Computed values

HISS run on CuRh3Al4 in Im-3m (remark: doubtful: the cell and its end members may not have kept one structure) finished: mixing enthalpy with respect to Pm-3m RhAl and Pm-3m CuAl = 16.28 meV atom⁻¹